Calculated properties

We ran r²SCAN+rVV10 on BaSr$_{2}$CaCl$_{8}$ in Pmmm and found that its formation energy from the elements is -2.90 eV/atom.

When CeScO3Cl in C2/m is calculated with r²SCAN, the formation energy from the elements is -3.46 eV/atom.

We ran r²SCAN on Fr$_{2}$SrP$_{2}$O$_{7}$ in C2/c and found that its formation energy from the elements is -2.68 eV/atom.

We ran r²SCAN on LiBaMnS$_{3}$ in P2$_{1}$/m and found that its formation energy from the elements is -1.57 eV/atom.

When YTiAu$_{4}$ in P4/mmm is calculated with r²SCAN, the formation energy from the elements is -0.66 eV/atom.

We ran r²SCAN on La$_{2}$Ag$_{4}$GaAl$_{3}$ in P-4m2 and found that its formation energy from the elements is -0.38 eV/atom.

When ScCrZn$_{4}$ in F-43m is calculated with r²SCAN, the formation energy from the elements is -0.26 eV/atom.

When Ca$_{2}$InO$_{3}$F in P4/nmm is calculated with r²SCAN, the formation energy from the elements is -2.75 eV/atom.

When Ca$_{2}$Ir$_{3}$PtSi$_{4}$ in P-4m2 is calculated with r²SCAN, the formation energy from the elements is -0.96 eV/atom.

When TaPt$_{3}$Cu in C2/c is calculated with r²SCAN, the formation energy from the elements is -0.56 eV/atom.

We ran r²SCAN+rVV10 on Hg$_{3}$In$_{2}$S$_{6}$ in R3 and found that its formation energy from the elements is -0.44 eV/atom.

We ran r²SCAN on AgPoF$_{6}$ in Fm-3m and found that its formation energy from the elements is -1.90 eV/atom.